DFT results

According to r²SCAN, vanadium aluminum carbide (V4AlC2) [Cmcm, orthorhombic] has an elastic modulus c11 of 371 GPa, an elastic modulus c12 of 153 GPa, an elastic modulus c13 of 143 GPa, an elastic modulus c22 of 303 GPa, an elastic modulus c23 of 152 GPa and an elastic modulus c33 of 352 GPa. According to r²SCAN, Ag5Al4 [C2/m] has an elastic modulus c44 of 46.9 GPa, an elastic modulus c55 of 35.7 GPa, an elastic modulus c66 of 34.7 GPa, an elastic modulus c15 of 10.6 GPa, an elastic modulus c25 of -1.6 GPa and an elastic modulus c35 of 10.7 GPa. At the r²SCAN+rVV10 level, chromium zirconium telluride (Cr2ZrTe4) [C2/m, monoclinic] shows a ⟨V_Bader⟩(Cr) of 12.9 Å³, a ⟨V_Bader⟩(Zr) of 15.8 Å³ and a ⟨V_Bader⟩(Te) of 35.6 Å³. According to r²SCAN, the Ti-Nb compound TiNb15 [Pm-3m, cubic] has a shear modulus G of 24.1 GPa, an E-modulus of 69.1 GPa, a Poisson ratio of 0.43, a density ρ of 8.32 g cm⁻³, a bulk modulus B of 168 GPa and a universal elastic anisotropy index of 2.9. At the r²SCAN+U+rVV10 level, cesium thallium nickel bromide (CsTlNiBr4) [P21/m, monoclinic] shows a ΔE to next VB (same spin) of 0.15 eV. At the r²SCAN level, the Dy-Co-Ga compound Dy2Co3Ga9 [Cmcm, orthorhombic] shows a Ga 4p orbital occupancy per atom of 2.1 and a Ga 4p-band center vs. EF (occupied states) of -3.72 eV. At the r²SCAN level, the Mo-Rh-Pt compound Mo2Rh2Pt [C2/c, monoclinic] shows a Mo–Rh nearest-neighbor distance of 2.65 angstrom and a Mo–Pt nearest-neighbor distance of 2.68 angstrom. According to r²SCAN, CrFe4Pd [F-43m] (remark: metallic, and in good metals electrons carry most of the heat) has a ratio of bulk modulus to shear modulus of 1.64, a longitudinal sound velocity vL of 5.71 km s⁻¹, a shear-wave speed cs of 3.32 km s⁻¹, an average sound velocity of 3.68 km s⁻¹, a ΘD of 466 K and a κL,min of 1.2 W/m-K. According to r²SCAN, strontium calcium platinum silicide (Sr2CaPt7Si2) [R-3m, rhombohedral] has an abs(CQ) for Ca of 1.63 MHz, a maximum calcium nuclear quadrupole resonance (NQR) frequency of 0.349 MHz, an EFG Vzz (Si) of -2.92 ×10²¹ V/m² and an EFG asymmetry parameter η at the Si site of 0.00. At the r²SCAN+rVV10 level, gadolinium iodide (GdI3) [R-3, rhombohedral] shows an n-type DOS effective mass of 46 mₑ, a CB effective density of states at 300 K of 7.8e+21 cm⁻³, an energy offset of the next same-spin conduction band of 0.01 eV, an effective mass of holes of 1.1 mₑ, a hole DOS effective mass of 1.7 mₑ and a valence-band effective DOS at 300 K of 5.5e+19 cm⁻³. At the r²SCAN level, the La-Pd-Zn compound LaPd2Zn [R-3m, rhombohedral] shows an imaginary part of the interband dielectric function at 3 eV of 11 and an imaginary part of the interband dielectric function at 5 eV of 6.2. At the r²SCAN+rVV10 level, barium palladium antimonide (Ba2PdSb2) [C2/m, monoclinic] shows a Fermi-level DOS projected onto Ba 5d orbitals (per eV per Ba atom) of 0.27, a Fermi-level DOS projected onto Pd 4d orbitals (per eV per Pd atom) of 0.45, a Fermi-level DOS projected onto Sb 5s orbitals (per eV per Sb atom) of 0.013 and a Fermi-level DOS projected onto Sb 5p orbitals (per eV per Sb atom) of 0.67. At the r²SCAN level, Ca5PtAu2 [Pbam] shows a product of resistivity and electron mean free path along the least favourable axis of 32.9 ×10⁻¹⁶ Ω m². At the HSE06 level, Na3Ba2EuBiSb2 [Amm2] shows a calculated direct band gap of 1.18 eV. According to r²SCAN+rVV10, barium nitride (BaN) [Cmmm, orthorhombic] has an electron population outside the atomic regions per formula unit of 0.05. At the r²SCAN level, the Zr-Rh-In compound Zr2Rh2In3 [C2/m, monoclinic] shows a shear modulus G of 38.0 GPa, an E-modulus of 102 GPa, a Poisson ratio of 0.35, a density ρ of 8.74 g cm⁻³, a bulk modulus B of 106 GPa and a universal elastic anisotropy index of 2.0. According to r²SCAN, Tl2EuP4O12 [I-4, tetragonal] has a ⟨V_Bader⟩(Tl) of 28.2 Å³, a ⟨V_Bader⟩(Eu) of 18.0 Å³, a ⟨V_Bader⟩(P) of 3.0 Å³ and a ⟨V_Bader⟩(O) of 16.1 Å³. According to r²SCAN, MgMoPd6 [P4/mmm] (remark: metallic, and in good metals electrons carry most of the heat) has an electronic contribution to the thermal conductivity at 300 K (Wiedemann–Franz law) of 23 W/m-K, a ratio of bulk modulus to shear modulus of 2.11, a longitudinal sound velocity vL of 5.23 km s⁻¹, a shear-wave speed cs of 2.82 km s⁻¹, an average sound velocity of 3.15 km s⁻¹, a ΘD of 380 K and a κL,min of 1.0 W/m-K. According to r²SCAN+U, potassium cadmium nickel fluoride (K3CdNi2F9) [P-3m1, trigonal] has a formation energy from the elements of -2.68 eV/atom. At the r²SCAN level, SiO2 [Ama2, orthorhombic] shows a hull distance of 7 meV per atom, an E_coh per atom of 6.46 eV/atom and a density ρ of 2.20 g cm⁻³. Measurements on SiO2 (hexagonal) find a density of 2650 kg/m³ (298 K). Measurements on SiO2 (phase not stated) find a cohesive energy of 1864.9 kJ/mol (298 K). At the r²SCAN+rVV10 shifted to the HSE06 gap level, strontium tin telluride (Sr4SnTe5) [I4, tetragonal] shows a calculated blueshift of the absorption onset from the bandgap of 0.05 eV, an E_onset (direct absorption, α = 10/μm) of 2.22 eV, a linear absorption coefficient (direct transitions, 589 nm) of 0.00 per μm and an ideal PCE at 0.5 μm absorber thickness (direct transitions only) of 17.6 %. According to r²SCAN+U, Mg(VO)2(PO4)2 [P21/c, monoclinic] has a volume per atom of 11.4 Å³ per atom. At the r²SCAN level, Sc3OsC3 [Cmcm] shows an imaginary part of the interband dielectric function at 0.5 eV of 45, an imaginary part of the interband dielectric function at 0.75 eV of 28, an imaginary part of the interband dielectric function at 1 eV of 21, an imaginary part of the interband dielectric function at 1.25 eV of 14, an imaginary part of the interband dielectric function at 1.5 eV of 9.7 and an imaginary part of the interband dielectric function at 2 eV of 11. According to r²SCAN, the Zr-Zn-Al compound Zr2Zn15Al2 [R-3m, rhombohedral] has an EFG Vzz (Zr) of 1.91 ×10²¹ V/m², an EFG asymmetry parameter η at the Zr site of 0.00, an abs(CQ) for Zr of 8.14 MHz, a maximum zirconium nuclear quadrupole resonance (NQR) frequency of 2.44 MHz, an EFG Vzz (Al) of -1.88 ×10²¹ V/m² and an EFG asymmetry parameter η at the Al site of 0.00. According to r²SCAN, KLiSeF6 [P312, trigonal] has an electron effective mass in the ab plane of 1.7 mₑ and an electron m* (∥ c) of 2.7 mₑ. According to r²SCAN, ordered Sn0.5Ge0.5F3 [C2/c, monoclinic] has a calculated bandgap of 5.01 eV. At the r²SCAN+SOC level, anticotunnite Rb2S shows a magnitude of the valence-band spin splitting of 0.00 meV, a k-linear spin-splitting coefficient of the valence band of 0.00 eV Å, a conduction-band spin splitting Δc of 0.00 meV and a CB spin-splitting coefficient α of 0.00 eV Å. According to r²SCAN, C17H19NO3 [P21, monoclinic] has a bandgap (r2SCAN, SOC not included) of 2.37 eV. According to r²SCAN, Ca2SnMoO6 [P21/c] has a formation energy from the elements of -2.52 eV/atom. According to r²SCAN, tungsten nitride (W5N6) [P63/mcm, hexagonal] has a volume per atom of 10.5 Å³ per atom. According to r²SCAN, strontium rhodium silicide (Sr2RhSi) [Amm2, orthorhombic] has an imaginary part of the interband dielectric function at 0.5 eV of 19, an imaginary part of the interband dielectric function at 0.75 eV of 11, an imaginary part of the interband dielectric function at 1 eV of 15, an imaginary part of the interband dielectric function at 1.25 eV of 21, an imaginary part of the interband dielectric function at 1.5 eV of 19 and an imaginary part of the interband dielectric function at 2 eV of 12. According to r²SCAN shifted to the HSE06 gap+SOC, YbHAt [P4/nmm, tetragonal] has a long-wavelength refractive index of 2.48, an optical permittivity ε_opt of 6.15, a refractive index n (λ = 589 nm) of 3.04, a long-wavelength birefringence of 0.078, a refractive-index anisotropy at 589 nm of 0.204 and an E_onset (direct absorption, α = 1/μm) of 2.03 eV.